Ru interstitial in a-Ta$_{40}$W$_{35}$Si$_{25}$ (inserted into the largest voids, then relaxed, average over sites) was studied in PBEsol on r²SCAN geometries (remark: the same calculation in r2SCAN missed its lab check; a learned potential made the glass; other atoms move most in some hops; the glass settled further at some sites; single hops understate the barrier to diffusion), where its barrier of the easiest single hop equals 1.35 eV and its solution energy at the easiest hop's saddle (against bulk Ru) equals 1.32 eV. Within DFT-HSE06, the vacancy–H complex (V$_{O}$–H$_{i}$) in α-quartz SiO$_2$ [P3$_2$21, trigonal] (charge 0, spin 1/2, about C1 symmetry, nucleus: O with 2 Si at 1.61 to 1.62 Å, 3.36 Å from the atom with the most spin) (remark: this charge is never the stable one) is found to have a principal ¹⁷O hyperfine value (smallest in size) of -9.94 MHz, a principal ¹⁷O hyperfine value (middle in size) of -9.99 MHz, a principal ¹⁷O hyperfine value (largest in size) of -16.0 MHz and a core-polarization part of the isotropic ¹⁷O hyperfine coupling of 1.20 MHz. Within r²SCAN with HSE06 band edges, substitutional Ba (Ba$_{Si}$) in Si (atoms exchanged with reservoirs of the pure elements) (remark: not converged with the cell's size; not checked against measurements) is found to have a formation energy with Fermi level in mid gap of 3.54 eV and a most stable charge with Fermi level in mid gap of 0.00 e. Within LAK on r²SCAN geometries, an In atom (bonded to 5 O; 2.79 Å from the defect) at interstitial H (charge -1; as H on metal; nearest metals Zn at 1.8 Å, In at 1.9 Å, In at 2.8 Å, Ga at 2.8 Å and In at 3.1 Å) in low-density a-InGaZnO$_4$ (ρ = 5.24 g/cm³) (remark: such values missed their lab check, which had only other elements; a learned potential made the glass; usually not the lowest form at this charge) is found to have a quadrupole coupling C_Q of ¹¹⁵In of 127 MHz. the elementary step BHOH* + * → BH* + OH* on Ru(0001) was studied in rev-vdW-DF2, where its B-O distance in the transition state (breaking bond) equals 2.27 Å, its magnitude of the transition state's imaginary frequency (rigid slab) equals 249 cm-1, its net Bader charge on the adsorbate in the transition state equals -0.42 e and its zero-point correction to the forward barrier equals -0.03 eV. Within DFT-r2SCAN, 4H-SiC (4H structure, k site of the C sublattice) is found to have an on-site force constant of C (softest direction) of 25.3 eV/Å², an on-site force constant of C (intermediate direction) of 25.3 eV/Å² and an on-site force constant of C (stiffest direction) of 25.5 eV/Å². The reaction MoO2Cl2 → MoO2Cl* + Cl* at a full inhibitor layer of thiophene (bound by thiophene → C4H3S* + ½ H2; 3.9 per nm²), less one molecule per cell, on bare TiN(100) (1.78 nm² cell, gas at 10 Pa) was studied in transition-state theory on r²SCAN+rVV10 (remark: not checked against measurements; its electronic state is in doubt; the inhibitors move aside, over an unknown barrier; with estimated vibrations), where its log10 of the forward rate per site in s⁻¹, ignoring the reverse reaction (400 °C) equals 4.2. the gas-phase reaction Ga(NEt2)3 + HF → GaF(NEt2)2 + HNEt2 was studied in ωB97M-V//PBE0-D3(BJ) (remark: not checked against measurements; the reactants first form a complex; the barrier from the reactants' complex may be much higher), where its activation enthalpy at 298 K (one step, from separated reactants) equals -48.0 kJ/mol, its Gibbs energy of activation at 298 K and 1 bar (one step, from separated reactants) equals -5 kJ/mol, its Gibbs energy of activation at 500 K and 1 bar (one step, from separated reactants) equals 27 kJ/mol and its Gibbs energy of activation at 700 K and 1 bar (one step, from separated reactants) equals 58 kJ/mol. Within DFT-HSE06, the H interstitial (H$_{i}$) in monoclinic ordered Hf$_{0.5}$Zr$_{0.5}$O$_2$ [Pc, monoclinic] (ordered alloy, lowest-energy configuration for each charge state) (remark: not checked against measurements) is found to have a change in formation energy at a hydrostatic volume change of -1.5% (charge +1, Fermi level at the valence band top) of 36 meV, a change in formation energy at a hydrostatic volume change of +1.5% (charge +1, Fermi level at the valence band top) of -41 meV, a change in formation energy at -2% biaxial strain in the (001) plane (charge +1, Fermi level at the valence band top) of 63 meV, a change in formation energy at +2% biaxial strain in the (001) plane (charge +1, Fermi level at the valence band top) of -65 meV, a change in formation energy at -1% strain under uniaxial stress along [100] (charge +1, Fermi level at the valence band top) of 36 meV and a change in formation energy at +1% strain under uniaxial stress along [100] (charge +1, Fermi level at the valence band top) of -32 meV. tetragonal WSi$_2$ [I4/mmm, tetragonal] (C11b structure, (001)[110] shear, all other stress components relaxed) was studied in DFT-r2SCAN, where its true shear stress (at 1.4% shear strain) equals 3.09 GPa, its true shear stress (at 3.5% shear strain) equals 7.71 GPa, its true shear stress (at 7% shear strain) equals 15.2 GPa, its true shear stress (at 10.5% shear strain) equals 22.0 GPa, its true shear stress (at 14% shear strain) equals 28.0 GPa and its true shear stress (at 17.5% shear strain) equals 33.1 GPa. Within r²SCAN+rVV10, an isolated slab with 8 metal-atom layers built from bulk non-polar Pbcn HfO$_2$ in the (101) orientation (indices based on a 4.9 × 5.7 × 5.2 Å unit cell, bare surfaces) (remark: not checked against measurements) is found to have a mean cation Bader charge in cation layer 1 (counted from the surface, mean of both faces) of 2.61 e, a mean cation Bader charge in cation layer 2 (counted from the surface, mean of both faces) of 2.64 e, a mean cation Bader charge in cation layer 3 (counted from the surface, mean of both faces) of 2.65 e and a mean cation Bader charge in cation layer 4 (counted from the surface, mean of both faces) of 2.66 e. Within DFT-r2SCAN, O_i near the a-Al$_2$O$_3$/a-InGaZnO$_4$ interface (2.3 Å deep in the amorphous InGaZnO$_4$ measured from interface #1, number of bonds: 2 to O for charge +2 e, 2 to Ga and 1 to Zn for charge -2 e) (remark: one site in one model; a metastable level in HSE06; the glass itself may hold the carrier; the defect moves or rebonds away from this site; not converged with the cell's size; the same calculation in HSE06 missed its lab check) is found to have a transition level above valence band of amorphous InGaZnO4 (0/-1) of 0.79 eV. Within PBEsol ΔSCF on r²SCAN+rVV10 geometries, a surface Mo atom (bonded to O and 10 Mo, and to As of the adsorbate; 1.1 Å below the adsorbate-free surface's top heavy atom) beside intact adsorbed AsH3 on O(2×1)/Mo(110) with threefold-hollow adsorption at θ_O = 0.5 (adsorbate coverage of 0.89 per nm²) (remark: its lab check passed, but had no case like this; at best metastable, as a reacted form is lower) is found to have a core-level Mo 3d5/2 binding energy (from the Fermi level, calibrated to one measured line) of 227.93 eV and a core-level Mo 3d5/2 binding-energy shift (relative to the substrate's own line) of 0.04 eV.